Simulation summary

bixbyite In2O3 [Ia-3], gallium substitutional on indium adjacent to a vacancy on the indium sublattice | HSE06 (remark: shallow levels aren't counted) | lowest stable charge state: -3 e